{"compound": "bare Ru(0001)", "system": "bis(cyclopentadienyl)ruthenium adsorbed on a full inhibitor layer of 3-hexyne (bound by hexyne → C6H9* + ½ H2; 3.2 per nm²), less one molecule per cell,, 1.57 nm² cell", "method": "r2SCAN+rVV10", "shortest distance from the molecule's Ru to an inhibitor's H [Å]": 3.11, "elevation of the precursor's Ru above the highest non-hydrogen atom of the undisturbed layer [Å]": 2.3, "q_Bader of the adsorbed molecule [e]": 0.00}